{"compound": "bilayer of H-MoSTe (Te-Mo-S from the bottom) on WSe2 in AbA AcA stacking", "system": "stacking listed bottom to top, anions in uppercase, layers strained to a common in-plane lattice constant", "method": "rev-vdW-DF2", "remark": "not checked against measurements; sensitive to the choice of valence shells", "total energy minus that of the AbA BaB stacking sequence [meV per unit cell]": 79.99, "d_int (distance between the layers' facing atomic planes) [Å]": 3.931}
{"compound": "bulk solid phase of YF₃", "space_group": "Pnma", "system": "etch reaction YF3(s) + 2 Hhfac(g) → YF(hfac)2(g) + 2 HF(g)", "method": "ωB97M-V//r2SCAN+rVV10", "remark": "only r2SCAN+rVV10 has a lab check's verdict", "overall reaction energy per atom removed [eV]": 3.35}
{"compound": "gas-phase ligand exchange Ni(CH2CHCH2)Cp + AlI3 → NiCpI + Al(CH2CHCH2)I2", "method": "collision-limit rate theory on PBE0-D3(BJ)//ωB97X-D3(BJ)", "remark": "not checked against measurements; no saddle was found, and the real rate may be far lower; needs a change of spin, so may be far slower", "log10 of the upper limit to the high-pressure rate constant (cm³ molecule⁻¹ s⁻¹) for the triplet pathway at 100 °C": -11.6, "log10 of the upper limit to the high-pressure rate constant (cm³ molecule⁻¹ s⁻¹) for the triplet pathway at 200 °C": -10.9, "log10 of the upper limit to the high-pressure rate constant (cm³ molecule⁻¹ s⁻¹) for the triplet pathway at 300 °C": -10.4, "log10 of the upper limit to the high-pressure rate constant (cm³ molecule⁻¹ s⁻¹) for the triplet pathway at 400 °C": -10.1}
{"compound": "α-cristobalite SiO2(101) with 4.9 single silanols per nm²", "system": "etch step (*NH)3SiF + HF(g) + H2O(g) → (*NH)2SiF2 + *NH2 + H2O(g) (HF breaking the Si-N back bond, with H2O as the proton's relay; NH in place of three of the site's O neighbours), 1.63 nm² cell", "method": "rev-vdW-DF2//r2SCAN+rVV10", "remark": "not checked against measurements", "ΔE_co-ads of the two molecules prior to reaction (negative means binding) [eV]": -1.21, "reaction energy from the separated reactants to the separated products, at the best site found [eV]": -0.62, "reaction energy before product desorption, relative to the separated reactants [eV]": -0.97}
{"compound": "complexation reaction [Ge(H₂O)₄]²⁺ + Cl⁻ → [GeCl(H₂O)₂]⁺ + 2 H₂O in water", "method": "r2SCAN-D4/SMD//B3LYP-D4 with no outer waters", "remark": "the same calculation in ωB97M-V/SMD missed its lab check; the method's mean absolute error on like measurements is 8.8 log units", "log stability constant (log₁₀ K) at 25 °C": 15.5}
{"compound": "interstitial H at the coincidence interface of tetragonal MoSi2(110) with Ti-terminated TiN(111)", "system": "one solute atom per 0.71 nm², matched at 4:9 surface cells, rotated by 0.1°, TiN strained by 0.9% and 0.6%", "method": "RPBE", "remark": "not checked against measurements; an idealized interface, with no sites tried inside the TiN", "ΔE_seg for the preferred segregation site, vs an interstitial site in bulk MoSi₂ (<0 = bound) [eV]": -1.28}
{"compound": "a single Ru adatom on two layers of pseudomorphic Co on Cu(111)", "method": "transition-state theory on PBEsol", "remark": "not checked against measurements; the added element's arrangement is assumed; only a scale, as the barrier is under 3 kT", "adatom hop rate per path along the easy diffusion direction at 250 °C [s⁻¹]": 1.6e+11, "adatom hop rate per path along the easy diffusion direction at 400 °C [s⁻¹]": 2.9e+11}
{"compound": "HCl adsorbed on fluorinated monoclinic ZrO₂(001) with 7.5 bridging F per nm²", "system": "coverage 0.93 per nm², reacted: split into Cl (on Zr) and H (on O), 1 Cl-H bond opened", "method": "RPBE-D3//r2SCAN+rVV10", "remark": "not checked against measurements", "energy change on reactive adsorption of the gas-phase molecule (negative if exothermic) [eV]": -0.92}
{"compound": "reaction TiH(N(CH3)2)2Cl* + H* → Ti(N(CH3)2)2Cl* + H2* on Al-terminated Al3Ti(110)", "method": "RPBE//rev-vdW-DF2", "remark": "this method puts whole depositions too far uphill", "surface reaction energy ΔE, each adsorbate in its own cell [eV]": 0.19}
{"compound": "wurtzite GaN with 16.7% Zn and 16.7% Hf on the cation sublattice", "system": "(0001) thin film under -2% biaxial strain, one quasirandom Ga₃₂Zn₈Hf₈N₄₈ supercell", "method": "r2SCAN+rVV10", "average Born effective charge of Ga perpendicular to the c axis [e]": 2.69, "mean Born dynamical charge of Ga along [0001] or [001] (c axis) [e]": 2.82, "average Born effective charge of Zn perpendicular to the c axis [e]": 1.86, "mean Born dynamical charge of Zn along [0001] or [001] (c axis) [e]": 2.03, "average Born effective charge of Hf perpendicular to the c axis [e]": 3.63, "mean Born dynamical charge of Hf along [0001] or [001] (c axis) [e]": 3.90}
{"compound": "Ru", "space_group": "Fm-3m", "system": "Se on Ru's site at the coherent twin boundary on (111)", "method": "r²SCAN", "net atomic charge of Se from Bader analysis, site nearest the fault plane [e]": -0.36, "distance between selenium and its closest atom, for Se on the site nearest the fault plane [Å]": 2.702, "Bader charge on Se in the bulk-like region far from the fault [e]": -0.38, "nearest-neighbor distance of Se far from the fault [Å]": 2.745, "defect relaxation volume away from the fault, in the bulk-like region [Å³]": 3.3}
{"compound": "ligand-exchange pathway from ZrCl₄ + Al(CH₃)₃ to Zr(CH₃)Cl₃ + Al(CH₃)₂Cl in the gas phase", "method": "PBE0-D3(BJ)//ωB97X-D3(BJ)", "remark": "not checked against measurements", "reaction enthalpy ΔH_r (298 K) [kJ mol⁻¹]": 13.1}